First-principles data

compound & space group & theory & distance to the next valence band of its spin [eV] \\
\hline
ordered K$_{1.5}$Na$_{0.5}$NO$_3$ & P-3m1, trigonal & DFT-r2SCAN & 1.79 \\
Mg$_2$GaCr$_3$S$_8$ & R-3m, rhombohedral & DFT-r2SCAN & 0.00 \\